| Formula | Space group | Case | Theory | Remark | Result |
|---|---|---|---|---|---|
| cubic Tl2SBr6 | Fm-3m | - | HSE | - | V/N 31 Å³ per atom |
| orthorhombic ordered Mo0.5W0.5Ge2 | Cmmm | - | LDA | - | V/N 15 Å³ per atom |
| CdSc2O4 | P-42m | - | HSE | - | theoretical density 3.820 g/cm³; average nearest-neighbor distance 2.016 Å; cell length a 4.799 Å; lattice parameter c 5.028 Å; ⟨d⟩ from the Sc site to its 4 NNs 1.986 Å |
| rhombohedral ordered In0.2Ga0.8P0.4As0.6 | R3m | at p = 3 GPa | r²SCAN | - | V/N 22 Å³ per atom |
| orthorhombic Ge2MgSe2Te | Immm | - | r²SCAN | doubtful | me* 0.24 m_0 |
| trigonal ordered W0.75Mo0.25S0.75Se1.25 | P3m1 | - | HSE06+D3(BJ) | - | theoretical bandgap 0.9 eV |
| L12 Pt3Ag | Pm-3m | uniaxially strained by -1% along [110] | optB88-vdW | - | lowest optical-branch frequency at the BZ center (negative for an imaginary mode) 114.6 cm⁻¹ |
| cubic ScCo2Pb | Fm-3m | - | HSE03 | doubtful | lowest optical-branch frequency at the BZ center (negative for an imaginary mode) 140.4 cm⁻¹ |